Simulation summary

Y3S4 (I4/mmm) / DFT (r2SCAN) / spectral width of the hyperbolic regime 0.32 eV / average interband ε₂ between 800 and 2500 nm 0.23
La2Ga2Al5 (P4/mmm) / DFT (r2SCAN) / average volume of lanthanum atoms by Bader partitioning 22.8 Å3 / average volume of gallium atoms by Bader partitioning 25.8 Å3 / average volume of aluminum atoms by Bader partitioning 18.5 Å3